DFT results

| compound | symmetry | case | theory | remark | formation energy [eV] |
|---|---|---|---|---|---|
| AlRu2Ti | P4/mmm, no. 123 | V_Ru (q = 0), 32-atom cell, from the pure elements | optB88-vdW | doubtful: it includes the strain energy of another functional's geometry | 2.06 |
| In2Ga5P7 | Imm2 | neutral Ga-on-P antisite (site 1 of 4), 28-atom cell, from the pure elements | GGA-PBEsol | - | 2.08 |
| Pt | R-3m | neutral Pt interstitial, under +2.4% of biaxial strain in the (111) plane, 27-atom cell, from the pure elements | PET-OMat-S (machine-learned potential) | - | 6.00 |
| AgAu2 | Immm, no. 71 | Ag_i (q = 0), 27-atom cell, Ag-rich | GGA-PBEsol | doubtful | 5.51 |
| B2 LuMg | - | V_Mg (q = 0), 32-atom cell, Mg-rich | r²SCAN | - | 1.73 |
| AlPd4RuI2 | I4/mmm, no. 139 | V_Al (q = 0), 32-atom cell, from the pure elements | PBE+D3(BJ) | - | 4.48 |
| MoSi3C4 | P3m1 | neutral C vacancy (site 1 of 4), 32-atom cell, from the pure elements | GGA-PBEsol | - | 0.72 |
| Al5Co4Ti3 | Pm, no. 6 | V_Al (q = 0) (site 2 of 5), 24-atom cell, from the pure elements | GGA-PBEsol | - | 1.97 |
| silica | C2, no. 5 | V_O (q = 0) (site 5 of 5), 36-atom cell, O-rich | GGA-PBEsol | - | 5.91 |
| Mo3WTe8 | P-6m2, no. 187 | V_Te (q = 0) (site 2 of 4), 36-atom cell, from the pure elements | PET-OMat-S (machine-learned potential) | doubtful: it includes the strain energy of another functional's geometry | 2.06 |
| Ti4C3N | R-3m, no. 166 | V_N (q = 0), 32-atom cell, from the pure elements | PET-MAD-S 1.6 (machine-learned potential) | - | 2.97 |
| manganese aluminate spinel | Fd-3m, no. 227 | V_Mn (q = 0), 56-atom cell, from the pure elements | PW91 | doubtful: it includes the strain energy of another functional's geometry | 3.90 |